Q: What does ωB97X-D3(BJ) give for gaseous GeBrI (name: bromoiodogermylene)?
A: The d(Ge–Br) is 2.325 Å, the d(Ge–I) is 2.515 Å and the angle subtended at Ge by Br and I is 100 degrees.